Simulation summary

r2SCAN predicts that Sc3AlN (Cmmm) has an E_form of -1.1 eV atom⁻¹.
r2SCAN+rVV10 gives C2Cl5La4 (Immm, No. 71) (remark: metallic, and in good metals electrons carry most of the heat) a K/G of 1.81, a longitudinal speed of sound of 4.15 km/s, a sound velocity vT (shear mode) of 2.34 km/s, a mean sound velocity vm of 2.60 km/s, a Debye temperature TD of 267 K and a minimum lattice thermal conductivity κ_min of 0.58 W/(m·K).
r2SCAN predicts that Sc4P2Se (R-3m) has a Fermi-level DOS projected onto Sc 3d orbitals (per eV per Sc atom) of 0.74, a Fermi-level DOS projected onto P 3p orbitals (per eV per P atom) of 0.038 and a Fermi-level DOS projected onto Se 4p orbitals (per eV per Se atom) of 0.057.
r2SCAN gives AgCaPt (Imma, No. 74) a DOS(EF) (with SOC) of 0.30 per eV per atom.
r2SCAN+rVV10 gives HgGa2I2 (R-3m) an electric field gradient Vzz at Ga of -0.45 ×10²¹ V/m², an EFG asymmetry parameter η at the Ga site of 0.00, an absolute value of the nuclear quadrupole coupling constant of gallium of 1.85 MHz, a highest NQR transition frequency for Ga of 0.925 MHz, an electric field gradient Vzz at I of -12.3 ×10²¹ V/m² and an EFG asymmetry parameter η at the I site of 0.00.
r2SCAN gives Al2F9Sc (P-3m1, No. 164) a band-gap shift per unit pressure of 56.8 meV/GPa, a theoretical bandgap volume deformation potential αV of -6.88 eV, a theoretical dE_g^dir/d ln V of -6.94 eV and a B of 121 GPa.
HSE06 predicts that AgAuS3Te (P21/m, No. 11) has a theoretical direct gap Eg^dir of 1.36 eV, a theoretical band gap in the presence of spin-orbit coupling of 0.52 eV and a theoretical smallest direct gap including spin–orbit coupling (SOC) of 1.37 eV.
r2SCAN+rVV10 predicts that Br10Ra4Sr (I4/m, No. 87) has a mean net atomic charge of Ra from Bader analysis of 1.61 e, a mean net atomic charge of Sr from Bader analysis of 1.64 e and a mean net atomic charge of Br from Bader analysis of -0.81 e.
r2SCAN predicts that Pd4Sn3Sr2Y (P-4m2, No. 115) has a L* value of 76, an a* of 5, a colour coordinate b* of 5 and a C* (CIELAB color) of 7.
r2SCAN predicts that InLa2NaS5 (Cmc21, No. 36) has an electric field gradient Vzz at Na of 0.095 ×10²¹ V/m², an EFG asymmetry parameter η at the Na site of 0.57, an absolute value of the nuclear quadrupole coupling constant of sodium of 0.238 MHz, a highest NQR transition frequency for Na of 0.126 MHz, an electric field gradient Vzz at In of 9.64 ×10²¹ V/m² and an EFG asymmetry parameter η at the In site of 0.34.
r2SCAN gives Y2TaPt3Si4 (P-4m2) an absorptive part ε2 of the interband dielectric function averaged from 800 to 2500 nm of 28.
r2SCAN predicts that BeF4InTl (P21/m, No. 11) has a me* of 0.93 mₑ.